Computed values

WSeTe (space group P-6m2), tantalum substitutional on tungsten (next to 6 Te), doped with 25% tantalum; rev-vdW-DF2 (remark: doubtful: the moment doesn't fit the electron count, so bands are partly filled on this k-mesh); calculated E_LUMO − E_HOMO 0.000 eV
γ-MgAgSb, germanium substitutional on antimony, 1/8 substitution; DFT (LDA) (remark: doubtful); ΔE_sub 0.42 eV